First-principles data

1. Ru2Ni (Cmcm), (001) face, 6.3 Å film: PET-OMat-S (machine-learned potential) surface energy 2.37 J/m2
2. Ca3VN3 (Cmcm), vanadium-site Sn, 1 in 4: r2SCAN+rVV10 calculated widest gap near the Fermi level 0.316 eV, calculated gap between filled and empty levels 0.208 eV
3. Co7Pt6 (R-3m), (10-11) face, 4.0 Å film: r2SCAN meta-GGA net magnetic moment 1.29 μB/atom
4. Ir3InB (R-3m), Tl substituting for In, 1 in 7: HSE06 hybrid DFT density of states within about 0.4 eV of the Fermi level 0.316 states/eV per atom
5. RbSr2BiO5 (Immm), O-site N (6-fold site), 1 in 20: r2SCAN+D3(BJ)-ATM (remark: doubtful: it includes the strain energy of another functional's geometry) substitution energy 5.09 eV
6. Sr2SeI2 (C2/m): rev-vdW-DF2 volume 38.4 Å³/atom
7. Y2NiSi2 (C2/m): r2SCAN meta-GGA lattice constant a 10.25 Å, lattice constant b 4.169 Å, lattice constant c 10.06 Å, density 5.137 g/cm³, mean distance to the nearest neighbour 2.603 Å, β of the conventional cell 118.3 °
8. RhCo2Ni3Al6 (Amm2), neutral Co-on-Al antisite (next to 6 Al, 4 Co, 2 Ni and 2 Rh), 24-atom cell: r2SCAN meta-GGA mean outward shift of the defect site's first shell of neighbours -0.006 Å, largest shift of a host atom 0.048 Å
9. Zn2BiVO6 (P-1), O-site P (site 1 of 6), 1 in 24: r2SCAN meta-GGA calculated gap between filled and empty levels 0.643 eV
10. Ir12Co2Ru (I4/m): BEEF-vdW net magnetic moment 0.22 μB/atom
11. Ca2CdBi2 (Cmc2_1): GGA-PBEsol lowest optical phonon at the zone centre (negative if imaginary) 35.29 cm⁻¹
12. La3AuS6 (P-1): HSE06 hybrid DFT lattice constant a 4.561 Å, lattice constant b 6.849 Å, lattice constant c 8.551 Å